Computed values

Crystal; Space group; Case; Functional; Result; observed
NaSbBr4; P2/c; -; r²SCAN+rVV10; "mass density 4.08 g/cc; E_compound − E_competing phases 31 meV atom⁻¹; E_coh per atom 2.64 eV per atom"; -
HgCaO2; R-3m; -; DFT (r2SCAN); "mass density 6.56 g/cc; E_compound − E_competing phases -110 meV atom⁻¹; E_coh per atom 3.98 eV per atom"; -
Co21Cr2B6; Fm-3m; -; DFT (r2SCAN); "mass density 8.33 g/cc; E_compound − E_competing phases 60 meV atom⁻¹; E_coh per atom 5.02 eV per atom; N(EF) 0.93 per eV per atom"; -
As2Te2Se; R-3m; -; r²SCAN+rVV10; "mass density 6.03 g/cc; E_compound − E_competing phases 2 meV atom⁻¹; E_coh per atom 2.82 eV per atom"; -
NbTeSe; P2_1/m; -; r²SCAN+rVV10; "mass density 6.66 g/cc; E_compound − E_competing phases 56 meV atom⁻¹; E_coh per atom 4.72 eV per atom; N(EF) 0.60 per eV per atom"; -
α-LiSiON; -; -; DFT (r2SCAN); "mass density 2.76 g/cc; E_compound − E_competing phases -15 meV atom⁻¹; E_coh per atom 5.51 eV per atom"; -
AgCuCa2; Amm2; -; DFT (r2SCAN); "mass density 4.13 g/cc; E_compound − E_competing phases 20 meV atom⁻¹; E_coh per atom 2.92 eV per atom; N(EF) 0.56 per eV per atom"; -
NbTiC2; I4_1/amd; -; DFT (r2SCAN); "mass density 6.38 g/cc; E_compound − E_competing phases -7 meV atom⁻¹; E_coh per atom 7.42 eV per atom; N(EF) 0.26 per eV per atom"; -
Ti4Sc2O9; P-3c1; -; DFT (r2SCAN); "mass density 4.34 g/cc; E_compound − E_competing phases 54 meV atom⁻¹; E_coh per atom 6.83 eV per atom; N(EF) 0.26 per eV per atom"; -
AlGa3Zr3; C2/m; -; DFT (r2SCAN); "mass density 6.51 g/cc; E_compound − E_competing phases 15 meV atom⁻¹; E_coh per atom 4.84 eV per atom; N(EF) 0.44 per eV per atom"; -
Rb2Cd2O3; P21/c; -; DFT (r2SCAN); "mass density 5.42 g/cc; E_compound − E_competing phases -7 meV atom⁻¹; E_coh per atom 2.99 eV per atom"; -
Heusler TiFe2Si; -; -; r²SCAN+rVV10; "mass density 6.98 g/cc; E_compound − E_competing phases -49 meV atom⁻¹; E_coh per atom 5.44 eV per atom"; -
YBaLiTe3; Cmcm; -; r²SCAN+rVV10; "mass density 5.31 g/cc; E_compound − E_competing phases -19 meV atom⁻¹; E_coh per atom 4.35 eV per atom"; -
AlB2-type zirconium diboride; -; without spin polarization; DFT (r2SCAN); "mass density 6.07 g/cc; E_coh per atom 7.09 eV per atom; N(EF) 0.092 per eV per atom"; ZrB2 (P6/mmm): density 6.17 g/cm³ (ceramic, hot-pressed), cohesive energy 484.15 kcal/mol (derived from the formation enthalpy)
Bi2AsS2; C2/m; -; rev-vdW-DF2; "mass density 7.16 g/cc; E_compound − E_competing phases 22 meV atom⁻¹"; -
Hf44PtB90; Cmmm; -; DFT (r2SCAN); "mass density 11.23 g/cc; E_compound − E_competing phases 24 meV atom⁻¹; E_coh per atom 7.27 eV per atom; N(EF) 0.10 per eV per atom"; -
monocalcium aluminate-II; -; -; r²SCAN+rVV10; "mass density 3.04 g/cc; E_compound − E_competing phases 29 meV atom⁻¹; E_coh per atom 6.37 eV per atom"; density 2.98 g/cm³ (printed as relative density)
NiLaSbO; P4/nmm; -; DFT (r2SCAN); "mass density 7.16 g/cc; E_compound − E_competing phases 18 meV atom⁻¹; E_coh per atom 5.39 eV per atom; N(EF) 0.44 per eV per atom"; -
Bi2SbTe; R-3m; -; r²SCAN+rVV10; "mass density 8.57 g/cc; E_compound − E_competing phases 84 meV atom⁻¹; E_coh per atom 2.64 eV per atom; N(EF) 0.73 per eV per atom"; -
NiPd2F9; P321; -; DFT (r2SCAN); "mass density 4.76 g/cc; E_compound − E_competing phases 81 meV atom⁻¹; E_coh per atom 3.34 eV per atom; N(EF) 0.24 per eV per atom"; -
ZnSbO2Cl; P2_1/m; -; r²SCAN+rVV10; "mass density 5.23 g/cc; E_compound − E_competing phases 13 meV atom⁻¹; E_coh per atom 3.76 eV per atom"; -
Ni3AuSi6; R-3m; -; DFT (r2SCAN); "mass density 6.59 g/cc; E_compound − E_competing phases -9 meV atom⁻¹; E_coh per atom 4.88 eV per atom; N(EF) 0.15 per eV per atom"; -
Zr6CdN4; Cmcm; -; DFT (r2SCAN); "mass density 7.30 g/cc; E_compound − E_competing phases 60 meV atom⁻¹; E_coh per atom 6.37 eV per atom; N(EF) 0.36 per eV per atom"; -
SnTi2Zr; Cmcm; without spin polarization; DFT (r2SCAN); "mass density 6.57 g/cc; E_coh per atom 4.95 eV per atom; N(EF) 0.604 per eV per atom"; -
Bi3SmO6; R-3; -; DFT (r2SCAN); "mass density 8.13 g/cc; E_compound − E_competing phases 85 meV atom⁻¹"; -
Pr5AgSn3; P63/mcm; -; r²SCAN+rVV10; "mass density 7.19 g/cc; E_compound − E_competing phases 5 meV atom⁻¹; N(EF) 0.49 per eV per atom"; -
Sb2Se2S; Pnma; -; r²SCAN+rVV10; "mass density 5.29 g/cc; E_compound − E_competing phases 0 meV atom⁻¹; E_coh per atom 3.11 eV per atom"; -
PbAu; P6_3/mmc; -; DFT (r2SCAN); "mass density 13.12 g/cc; E_compound − E_competing phases -25 meV atom⁻¹; N(EF) 0.34 per eV per atom"; -
RhMnGe; Ima2; -; DFT (r2SCAN); "mass density 8.68 g/cc; E_compound − E_competing phases -81 meV atom⁻¹; E_coh per atom 4.71 eV per atom; N(EF) 0.37 per eV per atom"; -
RbK2OCl; P4/mbm; -; r²SCAN+rVV10; "mass density 2.64 g/cc; E_compound − E_competing phases 41 meV atom⁻¹; E_coh per atom 2.97 eV per atom"; -
Y2B4C; Immm; -; DFT (r2SCAN); "mass density 4.75 g/cc; E_compound − E_competing phases -6 meV atom⁻¹; E_coh per atom 6.45 eV per atom; N(EF) 0.22 per eV per atom"; -
Ni12Y2Si7; P-6; -; DFT (r2SCAN); "mass density 6.78 g/cc; E_compound − E_competing phases 13 meV atom⁻¹; E_coh per atom 5.28 eV per atom; N(EF) 0.41 per eV per atom"; -